DFT results

The band of the O-H stretch of weakly hydrogen-bonded OH bonded to Si (2 modes per cell) at the reacting site before the step O-Ru(C5H5)* + HCOOH → O-Ru(O2CH)* + CpH (earlier: RuCp2 binds at O-H and loses Cp as CpH) on Q³ α-cristobalite SiO2(101) surface (4.9 SiOH nm⁻²) (supercell cross-section 1.6 nm²) was studied in rev-vdW-DF2, where its average length of the stretching bonds equals 0.981 Å.

the aqueous cleavage of the Si-N bond of Si(NH2)2(OH)-NHSiH3 (a cluster model of silicon nitride) by acid hydrolysis with H3O⁺ (2 further explicit waters, etchant at 1 mol/L, associative path) was studied in ωB97M-V/SMD//B3LYP-D4 (remark: this method missed its lab check), where its E_el(reactant complex) − E_el(separated reactants) equals -92.4 kJ/mol, its electronic energy of the first saddle point (Si–O bond formation) measured from the separated reactants equals -78.1 kJ/mol, its electronic energy of INT1 (adduct) relative to the isolated reactants equals -99.0 kJ/mol, its relative electronic energy of TS2 (3 H transfers, separated reactants as zero) equals -82.0 kJ/mol, its electronic energy of the addition intermediate Int2 relative to the separated-reactant asymptote equals -158.4 kJ/mol and its ΔE_el(TS3, Si–O formation) vs. separated reactants equals -118.3 kJ/mol.

O_i near SiO2/4H-SiC on the polar (0001) and (0001̄) faces (model 3) (0.3 Å into the 4H-SiC from interface 1, the Si face, (0001), of 4H-SiC against SiO2, bonded to 2 Si at charge 0, bonded to 2 Si at charge -2) was studied in HSE (remark: one site in one model; the defect moves or rebonds away from this site; its depth differs with its charge; this method missed its lab check; includes rebonding), where its mass-weighted atomic displacement on charge capture or emission, ΔQ (0/-2) equals 18.7 amu^½ Å.

Within HSE06 on r²SCAN geometries, F-43m GaP with [Be_Ga] = 1.5×10²¹ cm⁻³ (6.25% of Ga sites) (regularly spaced neutral dopants, constrained to the pristine r2SCAN cell, no SO coupling) (remark: this method missed its lab check) is found to have a calculated doped-minus-undoped band gap difference using the host-like band edges of -0.028 eV.

Within PBE0-D3(BJ)/SMD//B3LYP-D4, Si–Cl bond scission via acid hydrolysis with H3O⁺(aq) in the post-halogen-etch silicon model cluster Si(SiH3)3–Cl (with 6 extra water molecules treated explicitly, 1 mol L⁻¹ etchant, direct pathway involving no adduct) (remark: this method missed its lab check; probably too high, as the hydronium must stay beside the bond) is found to have a Gibbs free energy barrier at 25 °C (largest rise from the reactants or any preceding minimum) of 49.5 kJ/mol and a log10 of the pseudo-first-order Eyring rate constant per bond in s⁻¹ at 25 °C and 1 mol/L etchant of 4.1.

F on O's site next to Zr on La's site in hexagonal La2O3 (space group P-3m1) (charge +1, spin 1/2, on the O site with 6 La at a mean 2.73 Å, about C1 symmetry, nucleus: O with 1 Zr at 2.16 Å and 3 La at 2.49 to 2.64 Å, 2.16 Å from the atom with the most spin) was studied in PBEsol on HSE06 geometries, where its isotropic ¹⁷O hyperfine constant A_iso equals -11.7 MHz, its anisotropic ¹⁷O hyperfine coupling constant b (A∥ = a + 2b) equals -1.35 MHz, its oxygen-17 quadrupole coupling constant (QCC) equals -0.72 MHz and its spin-up minus spin-down electron count in the atom's Voronoi cell equals 0.019 electrons.

An ordered monolayer of the thiol C6H6S (R-SH → RS* + H*, R = phenyl, H* on a surface anion) on bare β-Ga2O3(010) (1.46 molecules per nm², 1 per cell) was studied in r²SCAN+rVV10 on rev-vdW-DF2 geometries (remark: this kind of calculation missed its lab check; such changes were mostly too negative), where its WF shift vs. uncoated substrate (flat-band vacuum-level step) equals -1.11 eV.

Within DD-PBE0 on HSE06 geometries, Ge on Al's site next to a vacancy of Al in wurtzite AlN (space group P63mc) (charge 0, spin 1, about C1 symmetry, nucleus: Al with 4 N at 1.87 to 1.92 Å, 4.59 Å from the atom with the most spin) (remark: the isotropic part lacks core polarization) is found to have an isotropic ²⁷Al HFCC of -13.7 MHz and an axial part b of the aluminum-27 hyperfine interaction (A∥ = A_iso + 2b) of 0.45 MHz.